Computed values

formula & space group & system & functional & remark & result \\
\hline
Pd$_{2}$NiTe$_{4}$ & C2/m & (110) facet, 7.6 Å thick & BLYP & - & electron work function 4.4 eV \\
V3Al2C & P4132 & Cd substituting for Al, 1 in 8 & r2SCAN & - & a-axis lattice constant 6.670 angstrom; average distance from the dopant site to its 12 nearest neighbors 2.749 angstrom; ΔV$_{atom}$/V$_{atom}$ 1.386 % \\
BSi$_{2}$As & I$\bar{4}$2d & - & PBEsol & - & elastic modulus C$_{44}$ 102.3 GPa; polycrystalline Poisson's ratio ν (Hill average) 0.201; Vickers hardness predicted by an empirical model 12.57 GPa; longitudinal wave velocity of the polycrystalline aggregate 7.812 km s⁻¹; transverse elastic wave velocity in the polycrystal 4.779 km s⁻¹; Debye temperature from elastic constants 621.4 K \\
ZrTi$_{2}$TaN$_{4}$ & P2/m & point defect Sn$_\text{Zr}$, on 1 of 4 sublattice sites & r2SCAN+SOC & - & substitutional energy 6.5 eV \\
NbWMo2Te8 & Pm & Sb substituting for Te (site 7 of 8), 1 in 32 & PET-OMat-S (machine-learned potential) & doubtful: it includes the strain energy of another functional's geometry & substitutional energy 0.7 eV \\
MgIr$_{4}$Zn$_{2}$Ga & P4/mmm & point defect V$_\text{Zn}$ (q = 0) (site 1 of 2), supercell size: 32 atoms, reference: pure elements & PET-OMat-S (machine-learned potential) & - & E$_{form}$ 2.7 eV \\
TlMnVCl$_{6}$ & P312 & (11$\bar{2}$0) facet, 6.3 Å thick & HSE06 & - & magnetic moment 0.8 μB/atom \\
SrTl & - & (110) film, about 8 Å thick, with Ba for the outermost Sr & HSE06 & - & calculated band gap 0.0 eV \\
Pb$_{2}$CdS$_{2}$Se & P1 & (010) facet, 8.4 Å thick & HSE06 & - & calculated E$_{g}$ (direct) 1.855 eV \\
A15 V3Sb & Pm-3n & In substituting for Sb, 1 in 8 & HSE06 & - & substitutional energy 1.8 eV \\
ordered MoS$_{1.5}$Te$_{0.5}$ & C2/m & point defect Mo$_\text{Te}$ (q = 0), 24-atom supercell & rVV10 & - & total spin magnetic moment of the cell 2 μ_B; maximum site-projected spin moment 1.669 μ_B \\
AgGa$_{3}$Al & P6$_{3}$mc & point defect Ga$_\text{Ag}$ (q = 0), supercell size: 40 atoms, reference: pure elements & r2SCAN & - & E$_{form}$ 0.4 eV \\
InSbO$_{3}$ & R$\bar{3}$ & freestanding sheet, 2-layer & PBEsol+D3 & - & calculated band gap 3.1 eV \\
AgSn & I4/m & (100) facet, 5.3 Å thick & PBEsol & doubtful & density of electronic states g(E) within roughly 0.2 eV on either side of the Fermi level 0.540 states/eV per atom \\
CaAuAgIn & F$\bar{4}$3m & (110) facet, 4.9 Å thick & PET-OMAD-S (machine-learned potential) & - & γ$_{surf}$ 0.6 J/m^2 \\
Ta3Ru2Al & P4/mmm & (110) surface, 8.4 Å film & LDA & doubtful: it includes the strain energy of another functional's geometry & γ$_{surf}$ 2.4 J/m^2 \\
Pd$_{5}$Ag$_{2}$Te & I4mm & point defect Se$_\text{Te}$, on 1 of 4 sublattice sites & PBEsol & - & substitutional energy 0.6 eV \\
La$_{2}$Pd$_{3}$PtAgGa$_{3}$ & Cm & - & HSE06 & doubtful: it includes the strain energy of another functional's geometry & heat of formation -0.9 eV atom⁻¹ \\
BaAl2Te4 & P4/nbm & (100) surface, 12.7 Å film & HISS & - & calculated band gap 2.9 eV \\
Y$_{5}$Zr$_{3}$N$_{8}$ & R$\bar{3}$m & point defect V$_\text{Zr}$ (q = 0), 32-atom supercell & HSE06 & - & density of electronic states g(E) within roughly 0.4 eV on either side of the Fermi level 0.107 states/eV per atom \\
Ta$_{4}$WSe$_{10}$ & - & point defect Nb$_\text{Ta}$ (site 4 of 4) in a sheet, on 1 of 8 sublattice sites & HISS & - & density of electronic states g(E) within roughly 0.4 eV on either side of the Fermi level 0.226 states/eV per atom \\
Au8AgZn6 & R-3 & (10-11) surface, 11.9 Å film & PBEsol & - & density of electronic states g(E) within roughly 0.2 eV on either side of the Fermi level 0.277 states/eV per atom \\
Hf$_{3}$Zr$_{6}$N & Cmc2$_{1}$ & point defect F$_\text{N}$, on 1 of 4 sublattice sites & r2SCAN & - & a-axis lattice constant 9.731 angstrom; b-axis lattice constant 16.94 angstrom; unit-cell parameter c 5.151 angstrom; average distance from the dopant site to its 6 nearest neighbors 2.354 angstrom; ΔV$_{atom}$/V$_{atom}$ 0.237 % \\
KAgF$_{5}$ & - & (100)-oriented film, roughly 13 angstroms thick, using the ordered phase's crystallographic axes, outermost fluorine atoms replaced by chlorine & r2SCAN & - & electron work function 8.4 eV \\
TiAl$_{2}$ & P6$_{3}$/mmc & (10$\bar{1}$0) facet, 13.2 Å thick & HSEsol & - & electron work function 4.1 eV \\
VNi2Zn & P4/mmm & Al substituting for Zn, 1 in 8 & r2SCAN & - & substitutional energy -0.7 eV \\
Ga$_{2}$Te$_{5}$ & C2/m & - & r2SCAN+D4 & - & average volume per atom 32 Å3/atom \\
Bi$_{2}$S$_{2}$Te & C2/m & - & revTPSS & - & calculated band gap 1.4 eV \\
ordered InSe$_{0.75}$S$_{0.25}$ & Pm & - & rVV10 & - & average volume per atom 30 Å3/atom \\
LaPu$_{2}$B$_{6}$C$_{3}$ & R$\bar{3}$m & - & PBEsol & not the ground state & average volume per atom 11 Å3/atom \\
4Hc-TaSe$_{2}$ & - & point defect Cd$_\text{Ta}$ (site 1 of 2), on 1 of 12 sublattice sites & PET-OMat-S (machine-learned potential) & doubtful: it includes the strain energy of another functional's geometry & substitutional energy 2.8 eV \\
Zr$_{4}$ZnGaC$_{2}$ & P$\bar{6}$m2 & (11$\bar{2}$0) facet, 4.9 Å thick & HSE06 & - & calculated band gap 0.0 eV \\